Calculated properties

Calculations on cotunnite hafnia with GLLB-SC yield a computed band gap Eg of 6.1 eV. In the lab, HfO2 (phase not stated) shows a band gap of 5.5 eV (approximate).

Calculations on CNNaO (Pm) with evGW0@r2SCAN yield a computed band gap Eg of 8.5 eV.

Calculations on BaAl4O7 (barium aluminum oxide) (C2/c) (+2.4% strain applied along the [001] axis) with GGA-PBEsol yield a computed band gap Eg of 3.8 eV.

With B3LYP, we obtain for F6HoKNaRb (P4/nmm) a computed band gap Eg of 6.5 eV.